First-principles data

amorphous phase of InGaZnO4 (3 K/ps quench), O atom (bonded to 1 In, 1 Ga and 1 Zn at 1.91 to 2.13 Å), no defects, quench #2
functional: r²SCAN with semicore states
remark: such values missed their lab check; a learned potential made the glass; the sign means little, as η is near 1
nuclear quadrupole coupling constant C_Q of ¹⁷O: -2.92 MHz